First-principles data

MgIn6Bi2 (C2/c) by r2SCAN+rVV10 → ⟨q_Bader⟩(Mg) 1.42 e, ⟨q_Bader⟩(In) 0.01 e, ⟨q_Bader⟩(Bi) -0.75 e
FeBiCaO₅ (P2₁/c, no. 14) by r2SCAN+U → V/N 15 Å³ per atom